Simulation summary

La2O3 in P-3m1 (on the lattice of Pu2O3) was studied in PET-OMat-S (machine-learned potential), where its elastic constant C44 equals 83.05 GPa, its Poisson's ratio (Hill average) equals 0.360, its longitudinal speed of sound in a polycrystal equals 6.040 km/s, its transverse speed of sound in a polycrystal equals 2.826 km/s and its elastic Debye temperature equals 387.8 K. Experimentally, unstrained La2O3 (P-3m1) has a Debye temperature of 433 K. CdCu₄Zr in F4̄3m was studied in PET-OMat-S (machine-learned potential), where its formation energy equals -0.14 eV per atom. MgHg2Hf3Ti3Ag3 in Cmm2 (+0.5% uniaxial strain along [010]) was studied in HSE06, where its volume equals 19.3 Å³ per atom. γ′-Ni3Al in Pm-3m was studied in PET-OMat-S (machine-learned potential), where its volume equals 11.2 Å³ per atom. Within GGA-PBEsol, Cu₄TaMg in F4̄3m ((001) biaxial strain, ε = +1.5%) is found to have a density of states within about 0.2 eV of the Fermi level of 0.714 states/eV per atom, an energy relative to the unstrained cell of 3.776 meV/atom and a mean in-plane stress, positive in tension of 3.030 GPa. Within MACE-MPA-0 (machine-learned potential), SnTiPb₂O₆ in Fm3̄m (remark: without LO-TO splitting) is found to have a highest zone-center phonon of 746 cm⁻¹. Ga₂TeS in P4/mmm was studied in r²SCAN, where its volume equals 21.8 Å³ per atom. Within r²SCAN+D3(BJ), GaTlSTe in P3m1 ((0001) biaxial strain, ε = +1%) is found to have a calculated band gap of 0.00 eV. thiogallate-type cadmium aluminum selenide ((001) biaxial strain, ε = +0.8%) was studied in LDA, where its electron effective mass equals 0.18 electron masses. Within mBEEF, TaCo2Al3 in P4/mmm is found to have a calculated band gap of 0.00 eV. CrGaInScO₆ in R3 was studied in GGA-PBEsol, where its formation energy equals -2.24 eV per atom. L12 HfPt3 in Pm-3m was studied in MN15-L, where its density of states within about 0.2 eV of the Fermi level equals 0.069 states/eV per atom. In₃PtLaMg in Pmma was studied in r²SCAN, where its formation energy equals -0.72 eV per atom. Within r²SCAN, Sn₄SSeTe₂ in C2/m is found to have a density of 6.037 g/cm³, a mean distance to the nearest neighbour of 3.012 Å, a lattice constant a of 14.34 Å, a lattice constant b of 4.352 Å, a lattice constant c of 7.528 Å and a β of the conventional cell of 100.1 °. Within SevenNet-0 (machine-learned potential), Pt₆MnCr in P4/mmm ((110) biaxial strain, ε = +1%) is found to have an energy relative to the unstrained cell of 2.215 meV/atom and a mean in-plane stress, positive in tension of 2.365 GPa. NiTaF6 in C2/m was studied in r²SCAN+rVV10, where its largest spin moment on one atom equals 1.058 μB.